First-principles data

| Compound | Symmetry | Theory | Result |
|---|---|---|---|
| CoFeY₂Ge₂C | Cm | r²SCAN | Y-4d N(E_F) per eV per Y atom 0.42; Fe-3d N(E_F) per eV per Fe atom 0.68; Co-3d N(E_F) per eV per Co atom 0.60; Ge-4s N(E_F) per eV per Ge atom 0.018; Ge-4p N(E_F) per eV per Ge atom 0.20; C-2p N(E_F) per eV per C atom 0.11 |
| Rh₂RuYB | P4/mmm | r²SCAN | Y-4d N(E_F) per eV per Y atom 0.11; Ru-4d N(E_F) per eV per Ru atom 0.96; Rh-4d N(E_F) per eV per Rh atom 0.68; B-2p N(E_F) per eV per B atom 0.044 |
| TiPt2Ga2 | Pmmn | r²SCAN | Ti-3d N(E_F) per eV per Ti atom 1.01; Pt-5d N(E_F) per eV per Pt atom 0.27; Ga-4s N(E_F) per eV per Ga atom 0.036; Ga-4p N(E_F) per eV per Ga atom 0.28 |
| Ru₂YCe₂ | C2/c | r²SCAN | Ce-5d N(E_F) per eV per Ce atom 0.73; Ce-4f N(E_F) per eV per Ce atom 1.08; Y-4d N(E_F) per eV per Y atom 0.55; Ru-4d N(E_F) per eV per Ru atom 0.27 |
| ZrRu3C | Pm-3m | r²SCAN | Zr-4d N(E_F) per eV per Zr atom 0.035; Ru-4d N(E_F) per eV per Ru atom 0.41; C-2p N(E_F) per eV per C atom 0.011 |
| Ca3PdGa2 | Pnma | r²SCAN | Ca-3d N(E_F) per eV per Ca atom 0.40; Pd-4d N(E_F) per eV per Pd atom 0.21; Ga-4s N(E_F) per eV per Ga atom 0.029; Ga-4p N(E_F) per eV per Ga atom 1.03 |
| Pt₄Sr₃Sb₄ | Immm | r2SCAN+rVV10 | Sr-4d N(E_F) per eV per Sr atom 0.17; Pt-5d N(E_F) per eV per Pt atom 0.24; Sb-5s N(E_F) per eV per Sb atom 0.040; Sb-5p N(E_F) per eV per Sb atom 0.30 |
| AgSrSi₂ | Cmcm | r²SCAN | Sr-4d N(E_F) per eV per Sr atom 0.25; Ag-4d N(E_F) per eV per Ag atom 0.060; Si-3p N(E_F) per eV per Si atom 0.26 |
| CsCl-type InPd | - | r²SCAN | Pd-4d N(E_F) per eV per Pd atom 0.20; In-5s N(E_F) per eV per In atom 0.078; In-5p N(E_F) per eV per In atom 0.29 |
| Sc6As3TeSe2 | C2/m | r²SCAN | Sc-3d N(E_F) per eV per Sc atom 0.75; As-4s N(E_F) per eV per As atom 0.004; As-4p N(E_F) per eV per As atom 0.056; Te-5s N(E_F) per eV per Te atom 0.003; Te-5p N(E_F) per eV per Te atom 0.083; Se-4p N(E_F) per eV per Se atom 0.065 |
| Al₂Zn₃Ba₂ | C2/m | r²SCAN | Ba-5d N(E_F) per eV per Ba atom 0.74; Zn-3d N(E_F) per eV per Zn atom 0.011; Al-3p N(E_F) per eV per Al atom 0.77 |
| Rh₂MgCa₂ | P4/mbm | r²SCAN | Ca-3d N(E_F) per eV per Ca atom 0.14; Rh-4d N(E_F) per eV per Rh atom 0.30 |